Simulation summary

crystal  case  method  remark  energy difference between the reversed and initial states at fixed dopant positions [meV per formula unit]  ½ΔP on switching, c-axis component [μC/cm²]
AlN (wurtzite), La content 25% of all cation sites, adjacent basal planes filled in turn by La  stress-free Al₃₆La₁₂N₄₈ supercell, coherent polarization reversal via the layered hexagonal structure  r²SCAN+rVV10  not checked against measurements  0.7  113.4
polar orthorhombic (Pca21) HfO2 with Al on 12.5% of the cation sites and compensating vacancies on 3.12% of the O sites, with the dopants filling adjacent cation planes in turn, normal to the polar phase's a axis  stress-free, Hf28Al4O62 cell, uniform polarization reversal with the polar and spacer layers swapping roles  LDA  not checked against measurements  14.7  41.6
Ce-doped polar orthorhombic Hf₀.₅Zr₀.₅O₂ (Pca2₁) with Ce on 12.5% of cation sites  zero stress, single Hf₁₄Zr₁₄Ce₄O₆₄ SQS, homogeneous polarization switching via the tetragonal phase  LDA  not checked against measurements  3.6  50.1
polar Pca2₁ phase of HfO₂ with 12.5 cat.% Sc and F on 6.25% of anion sites  zero external stress, one special quasi-random Hf₂₈Sc₄O₆₀F₄ cell, domain-wall-free switching with interchange of the spacer and polar layers  PBEsol  not checked against measurements  57.5  50.4
polar Pca2₁ phase of HfO₂ with 6.25 cat.% Sc and F on 3.12% of anion sites  zero external stress, one special quasi-random Hf₃₀Sc₂O₆₂F₂ cell, domain-wall-free switching with interchange of the spacer and polar layers  r²SCAN+rVV10  not checked against measurements  34.2  51.8
polar orthorhombic (Pca21) HfO2 with Zr on 75% of the cation sites, with the dopants filling adjacent cation planes in turn, normal to the polar phase's c axis  stress-free, Zr24Hf8O64 cell, uniform polarization reversal with the polar and spacer layers swapping roles  LDA  not checked against measurements  0.0  56.5
50% Zr-substituted polar orthorhombic HfO₂ (Pca21) with layer-by-layer dopant filling of adjacent cation planes normal to a  polarization flipped uniformly in a stress-free Hf₁₆Zr₁₆O₆₄ cell, polar layers and nonpolar spacers trading roles  LDA  not checked against measurements  0.0  56.8
HfO₂ (polar orthorhombic, Pca2_1) with Si on 6.25% of cation sites, dopants filling adjacent cation planes in turn, the planes perpendicular to the orthorhombic c axis of the polar phase  polarization flipped uniformly in a stress-free Hf₃₀Si₂O₆₄ cell, polar layers and nonpolar spacers trading roles  r²SCAN+rVV10  not checked against measurements  -13.8  45.9